{"formula": "In4AsP3", "sg": "No. 215", "case": "Al interstitial, ordered phase of the alloy, optimal growth conditions for incorporation, Al chemical potential -0.76 eV relative to its elemental reference", "xc": "r2SCAN+rVV10 with HSE06 band edges + a hydrogenic model with r2SCAN's band mass", "remark": "a lower state may be missing; not checked against measurements", "formation energy with Fermi level at valence band top (charge 0) [eV]": 3.47}
{"formula": "zinc-blende BP", "sg": "No. 216", "case": "Y substituting for B, chemical potentials referenced to the elemental phases", "xc": "DFT-HSE06", "remark": "not converged with the cell's size; a hybrid suits this metal reservoir poorly; not checked against measurements", "formation energy with Fermi level at valence band top (charge +2) [eV]": 4.02}
{"formula": "ZnInGaO4", "sg": "No. 160", "case": "Li substituting for Ga, under the most favourable growth conditions for the dopant, Δμ_Li = -2.91 eV and Δμ_Ga = -3.76 eV relative to the elemental phases", "xc": "r2SCAN with HSE06 band edges + a polaron self-interaction correction", "remark": "not checked against measurements", "formation energy with Fermi level at valence band top (charge -1) [eV]": 3.98, "formation energy with Fermi level in mid gap [eV]": 2.47}
{"formula": "2H-MoS2", "sg": "P63/mmc", "case": "C on Mo's site, in the growth that favours it most, with chemical potentials relative to the elements of 0 eV for C and -2.97 eV for Mo", "xc": "r2SCAN+rVV10 with HSE06 band edges", "remark": "not checked against measurements", "formation energy with Fermi level at valence band top (charge 0) [eV]": 4.89, "formation energy with Fermi level at valence band top (charge -1) [eV]": 5.48, "formation energy with Fermi level at valence band top (charge -2) [eV]": 6.66, "formation energy with Fermi level in mid gap [eV]": 4.74}
{"formula": "anosovite-type Ta3N5", "case": "La substituting for Ta, Wyckoff position 8f, coordinated by 6 N at 2.09 Å on average, μ_La − μ_La(element) = -2.82 eV and μ_Ta − μ_Ta(element) = -1.68 eV", "xc": "r2SCAN with HSE06 band edges", "remark": "not checked against measurements", "formation energy with Fermi level at valence band top (charge +4) [eV]": 1.23, "formation energy with Fermi level at valence band top (charge +3) [eV]": 2.38, "formation energy with Fermi level at valence band top (charge +2) [eV]": 3.54, "formation energy with Fermi level at valence band top (charge 0) [eV]": 3.93, "formation energy with Fermi level at valence band top (charge -1) [eV]": 5.79, "formation energy with Fermi level at valence band top (charge -2) [eV]": 6.59}
{"formula": "beta-Ga2O3", "sg": "C2/m", "case": "S on O's site, on the 4i site with 3 Ga neighbours at a mean 1.91 Å, in the growth that favours it most, with chemical potentials relative to the elements of 0 eV for S and -2.13 eV for O", "xc": "r2SCAN with HSE06 band edges", "remark": "an unsure finite-size correction; not checked against measurements", "formation energy with Fermi level at valence band top (charge +6) [eV]": -6.57, "formation energy with Fermi level at valence band top (charge +4) [eV]": -3.89, "formation energy with Fermi level at valence band top (charge +3) [eV]": -2.37}
{"formula": "In3AlAs4", "sg": "No. 215", "case": "Si substituting for In, alloy with ordered site occupancies, growth conditions best suited to forming the defect, μ_Si − μ_Si(elemental) = -0.14 eV, μ_In − μ_In(elemental) = -0.64 eV", "xc": "r2SCAN+rVV10 with HSE06 band edges + a hydrogenic model with r2SCAN's band mass", "remark": "not checked against measurements", "formation energy with Fermi level at valence band top (charge 0) [eV]": 0.70}
{"formula": "wurtzite CdSe", "sg": "P63mc", "case": "Sn on Se's site, in the growth that favours it most, with chemical potentials relative to the elements of 0 eV for Sn and -1.45 eV for Se", "xc": "r2SCAN+rVV10 with HSE06 band edges", "remark": "not checked against measurements", "formation energy with Fermi level at valence band top (charge +2) [eV]": 0.65, "formation energy with Fermi level at valence band top (charge +1) [eV]": 1.25, "formation energy with Fermi level at valence band top (charge 0) [eV]": 2.19, "formation energy with Fermi level at valence band top (charge -1) [eV]": 3.63, "formation energy with Fermi level in mid gap [eV]": 2.05}